*WO2I → *WO2 + *I on t-WSi2(112) (tetragonal phase, Si-terminated); optB88-vdW//rev-vdW-DF2 (remark: this method puts whole depositions too far uphill; the surface itself rearranges); reaction energy (each species adsorbed separately): 0.05 eV
amorphous SiO2 with 2.1 OSiMe3 and 2.1 OH per nm², band of the rock of CH3 bonded to Si (mixed with the antisymmetric Si-C stretch of CH3 bonded to Si; the 2nd highest in wavenumber of 3 such; 6 modes per cell), 1.5 nm² cell; GGA-PBEsol (remark: not checked against measurements; one small patch, and a learned potential made the glass; rough, from few k-points); infrared intensity (per cell, summed over both in-plane directions): 220 km/mol
wurtzite AlN containing 8.33 at.% scandium relative to total cations, (0001) film biaxially strained by +3%, one Al44Sc4N48 SQS, P reversal in 48 f.u., lowest path found, path unconstrained; r²SCAN+rVV10; volume per cation site (at the transition state): 22.16 Å³; c/a ratio (at the transition state): 1.510; calculated band gap (at the transition state): 3.83 eV
rutile germanium dioxide (space group P4_2/mnm, No. 136), point defect Y_Ge, lowest-energy configuration for each charge state; HSEsol (remark: not checked against measurements); transition level above valence band (+1/0): 0.03 eV; pressure coefficient of the transition level's height above the valence band (+1/0): -5 meV/GPa; pressure coefficient of the transition level's depth below the conduction band (+1/0): 56 meV/GPa